Ni4Au3 (space group I4/mmm, No. 139), (100) slab, thickness t = 4.1 Å by PBEsol → magnetic moment per atom 0.4 Bohr magnetons per atom